Computed values

N on O's site in monoclinic ZrO2 [P21/c] (on the O site with 3 Zr neighbours at a mean 2.09 Å, net spin 1 μB at charge +2 and 0 μB at charge +1, in a metastable form at charge +2) was studied in r²SCAN + one-dimensional multiphonon theory with HSE06 coupling (remark: one charge is never the lowest (negative U); the host also self-traps holes; such values missed their lab check badly, and real capture can be far faster), where its hole-capture cross section of the +1 charge state at room temperature, direct multiphonon process equals 1.8e-17 cm².